Computed values

With DFT-r2SCAN, we obtain for LiAsTeO6 [P312] a volume of 11 Å³/atom.